An ordered monolayer of the thiol C8H18S (R-SH → RS* + H*, R = octyl, H* on a surface anion) on bare m-ZrO2(001) surface (3.73 molecules per nm², 1 per cell) was studied in rev-vdW-DF2 (remark: this kind of calculation missed its lab check; such tilts were far too large), where its tilt of the tails from the surface normal equals 49 degrees.
Within rev-vdW-DF2, an ordered monolayer of the carboxylic acid C13H23F3O2 (R-COOH → RCOO* + ½ H2, R = 12,12,12-trifluorododecyl) on clean NiAl(110) surface (4.33 molecules per nm², 1 per cell) (remark: this kind of calculation missed its lab check; such tilts were far too large) is found to have a tilt of the tails from the surface normal of 39 degrees.
An ordered monolayer of the sulfonic acid C6H6O3S (R-SO3H → RSO3* + ½ H2, R = phenyl) on bare Mo(110) (3.58 molecules per nm², 1 per cell) was studied in rev-vdW-DF2 (remark: this kind of calculation missed its lab check; such tilts were far too large), where its tilt of the tails from the surface normal equals 1 degrees.
An ordered monolayer of the alcohol C12H26O (R-OH → RO* + ½ H2, R = dodecyl) on clean TiN(100) surface (3.74 molecules per nm², 1 per cell) was studied in rev-vdW-DF2 (remark: this kind of calculation missed its lab check; such tilts were far too large), where its tilt of the tails from the surface normal equals 49 degrees.
Within rev-vdW-DF2, an ordered monolayer of the thiol C18H38S (R-SH → RS* + ½ H2, R = octadecyl) on pristine (0001) facet of Re (5.08 molecules per nm², 1 per cell) (remark: this kind of calculation missed its lab check; such tilts were far too large) is found to have a tilt of the tails from the surface normal of 28 degrees.
An ordered monolayer of the aminosilane C14H16F17NSi (O-H* + R-SiMe2(NMe2) → O-SiMe2R* + HNMe2, R = 1H,1H,2H,2H-perfluorodecyl) on OH-terminated 4H-SiC(0001), one OH per outermost Si atom (3.05 molecules per nm², 1 per cell) was studied in rev-vdW-DF2 (remark: this kind of calculation missed its lab check; on the hexagonally stacked one of this polytype's two terraces; such tilts were far too large; the reference surface relaxed to a lower form), where its tilt of the tails from the surface normal equals 27 degrees.
Within rev-vdW-DF2, an ordered monolayer of the phosphonic acid C12H27O3P (R-PO(OH)2 → RPO3* + H2, R = dodecyl) on pristine (111) facet of Al (3.63 molecules per nm², 1 per cell) (remark: this kind of calculation missed its lab check; such tilts were far too large) is found to have a tilt of the tails from the surface normal of 49 degrees.
An ordered monolayer of the alkyne C12H5F17 (R-C≡CH → RCC* + ½ H2, R = 1H,1H,2H,2H-perfluorodecyl) on pristine (111) facet of Au (2.75 molecules per nm², 1 per cell) was studied in rev-vdW-DF2 (remark: this kind of calculation missed its lab check; such tilts were far too large; without the herringbone reconstruction), where its tilt of the tails from the surface normal equals 49 degrees.
An ordered monolayer of the sulfonic acid C8H18O3S (R-SO3H → RSO3* + ½ H2, R = octyl) on pristine (111) facet of Ni (4.81 molecules per nm², 1 per cell) was studied in rev-vdW-DF2 (remark: this kind of calculation missed its lab check; such tilts were far too large), where its tilt of the tails from the surface normal equals 35 degrees.
An ordered monolayer of the carboxylic acid C12H22O2 (R-COOH → RCOO* + ½ H2, R = undec-10-enyl) on bare Ta(110) (4.35 molecules per nm², 1 per cell) was studied in rev-vdW-DF2 (remark: this kind of calculation missed its lab check; such tilts were far too large; a carboxylate has bent over, and binds through its carbon too), where its tilt of the tails from the surface normal equals 38 degrees.
Within rev-vdW-DF2, an ordered monolayer of the carboxylic acid C5H10O2 (R-COOH → RCOO* + ½ H2, R = butyl) on bare Pt(111) (5 molecules per nm², 1 per cell) (remark: this kind of calculation missed its lab check; such tilts were far too large) is found to have a tilt of the tails from the surface normal of 33 degrees.
An ordered monolayer of the phosphonic acid C8H19O3P (R-PO(OH)2 → RPO3H* + ½ H2, R = octyl) on bare RuAl(110) (3.99 molecules per nm², 1 per cell) was studied in rev-vdW-DF2 (remark: this kind of calculation missed its lab check; r2SCAN+rVV10's magnetism here may be an artefact; such tilts were far too large), where its tilt of the tails from the surface normal equals 48 degrees.
An ordered monolayer of the silanetriol C7H10O3Si (O-H* + R-Si(OH)3 → O-Si(OH)2R* + H2O, R = benzyl) on β-Si3N4(0001) surface with 6.0 OH/nm² and 6.0 NH/nm² (2 molecules per nm², 1 per cell) was studied in rev-vdW-DF2 (remark: this kind of calculation missed its lab check; such tilts were far too large; the silanes aren't cross-linked), where its tilt of the tails from the surface normal equals 74 degrees.
Within rev-vdW-DF2, an ordered monolayer of the aminosilane C12H29NSi (O-H* + R-SiMe2(NMe2) → O-SiMe2R* + HNMe2, R = octyl) on hydroxylated α-Al2O3(1-102) with terminal and bridging OH densities of 4.1 and 4.1 nm⁻² respectively (2.05 molecules per nm², 1 per cell) (remark: this kind of calculation missed its lab check; such tilts were far too large) is found to have a tilt of the tails from the surface normal of 67 degrees.
Within rev-vdW-DF2, an ordered monolayer of the phosphonic acid C12H24F3O3P (R-PO(OH)2 → RPO3H* + ½ H2, R = 12,12,12-trifluorododecyl) on pristine (0001) facet of Co (4.76 molecules per nm², 1 per cell) (remark: this kind of calculation missed its lab check; such tilts were far too large) is found to have a tilt of the tails from the surface normal of 35 degrees.
Within rev-vdW-DF2, an ordered monolayer of the aminosilane C16H37NSi (O-H* + R-SiMe2(NMe2) → O-SiMe2R* + HNMe2, R = dodecyl) on hydroxylated rutile SnO2(110), with 4.7 terminal OH and 4.7 bridging OH per nm² (2.33 molecules per nm², 1 per cell) (remark: this kind of calculation missed its lab check; sensitive to the slab's thickness; such tilts were far too large) is found to have a tilt of the tails from the surface normal of 64 degrees.